Computed values

crystal & space group & case & functional & remark & result \\
\hline
gaseous Cu(OAc)2⁻ & - & singlet, rearranged, anion of: bis(acetato)copper & ωB97X-D3(BJ) & - & distance between the closest pair of copper and oxygen atoms 1.878 Å \\
zinc-blende SiGe & F-43m & B on Si's site, an ordered alloy, in its lowest form at each charge & HSE06 & the same atoms are lower as another defect; not checked against measurements & ΔE$_{form}$ at ε$_{vol}$ = -1.5% (hydrostatic), q = -1, E$_{F}$ at VBM -144 meV; ΔE$_{form}$ at ε$_{vol}$ = +1.5% (hydrostatic), q = -1, E$_{F}$ at VBM 137 meV; formation enthalpy change of the defect in charge state -1 with -2% equibiaxial strain in the (001) plane, Fermi energy at the valence-band edge -348 meV; formation enthalpy change of the defect in charge state -1 with +2% equibiaxial strain in the (001) plane, Fermi energy at the valence-band edge 60 meV; ΔE$_{f}$ (q = -1, E$_{F}$ = E$_{VBM}$) at -1% strain under uniaxial stress along [110] -130 meV; ΔE$_{f}$ (q = -1, E$_{F}$ = E$_{VBM}$) at +1% strain under uniaxial stress along [110] 16 meV \\
gas-phase dissociative ionization e⁻ + SiMe3(Me-amd) → SiMe2(Me-amd)⁺ + CH3 + 2 e⁻ & - & Me-amd: N,N'-dimethylacetamidinato & ωB97M-V//ωB97X-D3(BJ) & not checked against measurements & reaction threshold energy from thermochemistry at 0 K 7.58 eV \\
Si$_{36}$N$_{22}$C$_{28}$H$_{54}$ model of a-SiCN:H at 39 at% H & - & reaction Si-CH3 + HCl → Si-Cl + CH4 of one molecule with one Si-CH3 bond, attack at the Si of one SiN2C2 unit, 1.86 Å bond taken as typical, leaving C attached to 3 H and 1 Si at 110°, 110° and 113° to this bond & r2SCAN+rVV10 & the glass is a bond-switching model & zero-point shift in the energy of the molecular precursor state at the bond (free gas and empty glass as reference) 0.05 eV; zero-point vibrational energy correction to ΔE$_{rxn}$ (from the separated molecule and glass, by-product taken out to the gas phase) 0.08 eV \\
[Ru(C$_{7}$H$_{4}$O$_{3}$)(H$_{2}$O)$_{4}$]+ in water & - & octahedral, doublet, ligand bound by 1 carboxyl O and 1 phenolic O; ligand, in any protonation state: salicylate & B3LYP-D4/C-PCM with 12 explicit outer waters & - & mean bond length from Ru to the ligand's phenolic O 1.989 Å; avg. d(Ru–O_carboxyl) 2.002 Å; average Ru–OH₂ bond length 2.084 Å; n$_{HB}$ donated to outer-shell waters 8; number of H-bonds accepted by the solute from the outer waters 5 \\
gas-phase dissociative electron attachment e⁻ + ZrCpBr3 → ZrBr3 + Cp⁻ & - & - & PBE0-D3(BJ)//ωB97X-D3(BJ) & not checked against measurements & reaction threshold energy from thermochemistry at 0 K 2.48 eV \\
Ru adatom on monolayer 1H-MoS$_{2}$ (free-standing, one S vacancy in the upper face) under 6% biaxial tension & - & - & r2SCAN+rVV10 & not checked against measurements; assumes that the spin changes freely; leaving the opening costs more & energy barrier for penetration through the sheet from above, measured from the landing site 1.08 eV; penetration barrier from below, relative to the landing site 1.08 eV \\
amorphous SiO$_{2}$ with 4.1 OH/nm² & - & band of the antisymmetric Si-O stretch of O bonded to two Si (the higher in wavenumber of 2 such; one mode per cell) at the reacting site after the step O-H* + O-SiMe2(NMe2)* → (O)2SiMe2* + HNMe2 (earlier: SiMe2(NMe2)2 binds at O-H and loses NMe2 as HNMe2), cell area 1.5 nm² & rev-vdW-DF2 & one small patch, and a learned potential made the glass; the product may have lower forms & avg. bond length (stretching bonds) 1.648 Å \\
zero-bias junction of w-Al$_{0.67}$Sc$_{0.33}$N(0001) with Si-terminated CoSi$_{2}$(111) on both sides & - & 8 cation planes thick, ordered alloy with zigzag chains of the rarer cation, fluorite-type CoSi2 strained to fit the film, abrupt single-domain model, polarized from bottom to top, with one N moved from the film's outermost layer into the electrode at the top interface, one per 83 Å², neutral cell, planes counted from the interface that the polarization points away from & r2SCAN+rVV10 & not checked against measurements; an electrode reconstructed & cation–anion polar displacement along the film normal in cation plane 1 0.48 Å; cation–anion polar displacement along the film normal in cation plane 2 0.52 Å; cation–anion polar displacement along the film normal in cation plane 3 0.51 Å; cation–anion polar displacement along the film normal in cation plane 4 0.51 Å; cation–anion polar displacement along the film normal in cation plane 5 0.51 Å; cation–anion polar displacement along the film normal in cation plane 6 0.50 Å \\
amorphous Al$_{2}$O$_{3}$ with 7.2 OH/nm² & - & bis(tert-butylimido)bis(dimethylamido)molybdenum adsorbed on a full inhibitor layer of (dimethylamino)trimethylsilane (bound by SiMe3(NMe2) + H* → SiC3H9* + C2H7N; 2.7 per nm²), 1.11 nm² supercell & transition-state theory on ωB97M-V//r2SCAN+rVV10 & not checked against measurements; crowded by its periodic images; one patch of a glass that a learned potential made; the slab has a lower form; with estimated vibrations & Arrhenius activation energy of molecular desorption at 250 °C 0.93 eV; log10 of the rate constant for non-dissociative desorption in s⁻¹ at 150 °C 8.6; log10 of the rate constant for non-dissociative desorption in s⁻¹ at 250 °C 10.7; log10 of the rate constant for non-dissociative desorption in s⁻¹ at 350 °C 12.1 \\
O(2×2)/Ru(0001) surface with hcp-site O at 1/4 ML coverage & - & Cl atom (in Cl3Ti; bonded to Ti) of reacted TiCl4 (split into Cl3Ti (on O and Ru) and Cl (on Ru)), θ = 0.99 nm⁻² & PBEsol ΔSCF on r2SCAN+rVV10 geometries & not checked against measurements; other products may be lower & Cl 2p3/2 XPS chemical shift referenced to Cl bonded to Ti in the free TiCl$_{4}$ molecule after addition of the adsorbate-free surface's work function -2.59 eV \\
monoclinic (P21/c) ZrO2 with Mg on 3.12% of the cation sites and W on 3.12% of the cation sites & - & stress-free, one quasi-random Zr30MgWO64 cell & LDA & not checked against measurements & theoretical E$_{gap}$ (counting any defect levels) 2.41 eV \\
P42/nmc tetragonal ZrO$_{2}$ containing 6.25% titanium on the metal sites & - & fully relaxed, single Zr$_{30}$Ti$_{2}$O$_{64}$ SQS & HSE06 on r2SCAN+rVV10 geometries & not checked against measurements & highest occupied electronic level measured from that of the polar Pca2_1 structure, with energies lined up at the anions -0.13 eV; conduction-band-minimum shift from the polar Pca21 phase's value, anion-aligned 0.29 eV \\
Ni & Fm-3m & C trapped at a vacancy, ferromagnetic & r2SCAN on rescaled RPBE geometries & not checked against measurements; this functional tends to overestimate metals' moments & log10 of the vacancy concentration per host atom required to trap 50% of the C at 100 °C -3.3; log10 of the vacancy concentration per host atom required to trap 50% of the C at 400 °C -2.2; log10 of the vacancy concentration per host atom required to trap 50% of the C at 800 °C -1.7 \\
a free-standing (001) film of 6 cation layers cut from monoclinic (P21/c) ZrO2 & - & at +1.5% biaxial strain, bare & PBEsol on r2SCAN+rVV10 geometries & not checked against measurements & surface energy σ (mean of both faces, relative to the equally strained crystal) 1.57 J m-2; energy difference ΔE relative to the undeformed monoclinic (P21/c) bulk crystal 476.5 meV per cation; ΔE$_{bulk}$ of the parent crystal at the same strain vs. the strain-free m-phase (P21/c) 24.7 meV per cation; abs(E$_{vac}$(top face) − E$_{vac}$(bottom face)) 0.00 eV \\
clean TiN(100) surface & - & reaction [C4H9S]* + Ru(dmbd)(CO)3 → [C4H9S]Ru(dmbd)(CO)2* + CO (Ru(dmbd)(CO)3 = tricarbonyl(2,3-dimethylbutadiene)ruthenium) at a full inhibitor layer of butanethiol (bound by BuSH → C4H9S* + ½ H2; 5.6 per nm²), A = 1.78 nm², P = 10 Pa & transition-state theory on r2SCAN+rVV10 & not checked against measurements; from a constrained structure, not a true saddle; its electronic state is in doubt; the final products' energy is unknown; the reference layer relaxed to a lower form; with estimated vibrations & log10 of the site-normalised net rate (s⁻¹) at 150 °C, parallel reactions not considered -59.2; log10 of the site-normalised net rate (s⁻¹) at 250 °C, parallel reactions not considered -48.6; log10 of the site-normalised net rate (s⁻¹) at 350 °C, parallel reactions not considered -41.3 \\